Simulation summary

According to DFT-r2SCAN, glassy Si0.62La0.38OxNy (N/(N+O) = 0.2) (remark: a learned potential made the glass) has a low-frequency dielectric constant of 13.7.
At the DFT-r2SCAN level, glassy As23S38Se39 (remark: a learned potential made the glass) shows a low-frequency dielectric constant of 9.31.
At the DFT-r2SCAN level, glassy Mg0.5Si0.5O1.5 (remark: a learned potential made the glass) shows a low-frequency dielectric constant of 6.89.
At the r2SCAN with HSE06's shift level, glassy Ge43Se24Si8Te25 (remark: a learned potential made the glass; this method failed a lab check: Tauc gap, between like materials) shows a calculated optical band gap E_g from the Tauc plot of 0.594 eV.
At the DFT-r2SCAN level, amorphous Ta56Hf27La12Ge5 oxide (remark: a learned potential made the glass) shows a low-frequency dielectric constant of 17.7.
According to r2SCAN with HSE06's shift, glassy Ge15Se50Te35 (remark: a learned potential made the glass; this method failed a lab check: Tauc gap, between like materials) has a calculated optical band gap E_g from the Tauc plot of 1.06 eV.
At the r2SCAN+rVV10 level, glassy Si0.7La0.3O1.85 (remark: a learned potential made the glass) shows a volumetric mass density of 3.737 g/cm3, an E of 71.5 GPa, a mean cation coordination number of 4.90, a mean bond distance of 2.009 angstrom and an E_form of -3.23 eV/atom.
At the DFT-r2SCAN level, glassy Zr0.62La0.38OxNy (N/(N+O) = 0.5) (remark: a learned potential made the glass) shows a low-frequency dielectric constant of 29.8.